With LAK with a full core hole on r2SCAN geometries, we obtain for an O atom (neighbours Ga at 1.83 Å (which has 4 O), Zn at 1.94 Å (4 O), In at 2.10 Å (5 O); 3.05 Å from the defect) at an O vacancy (charge +2; the missing O was bonded to 1 In, 2 Ga and 1 Zn; nearest metals Ga at 2.1 Å, Ga at 2.2 Å, In at 2.7 Å, Ga at 3.0 Å and Zn at 3.1 Å) in amorphous mixed oxide of indium, gallium and zinc in the atomic proportions 2:1:1 (broadened by 1 eV, energy scale aligned to the experimental peak of ZnO) (remark: such values missed their lab check; a learned potential made the glass; includes a lasting rearrangement of the glass) a photon energy at which the O K-edge absorption cross section first reaches 0.25 Mb of 531.77 eV, a center of mass of the O K-edge XAS spectrum between 528 and 548 eV of 538.45 eV, a position of the 1st of 4 absorption peaks at the O K edge of 533.7 eV, an E_peak (O K-edge XAS, 2nd of 4 peaks) of 535.8 eV, a photon energy at the 3rd of 4 O K-edge absorption maxima of 538.6 eV and a photon energy of the 4th of 4 absorption maxima at the oxygen K edge of 546.3 eV.